Sn<sub>4</sub>Ni<sub>3</sub> (001) surface [C2/m, monoclinic], without spin polarization by DFT-PBEsol -> work function Φ 4.37 eV
Os<sub>2</sub>TaMg [Fm-3m, cubic] by DFT-r2SCAN -> energy release (−ΔE) on reactive uptake of N<sub>2</sub> 4.33 eV per molecule, first-step gravimetric N<sub>2</sub> capacity 2.4 %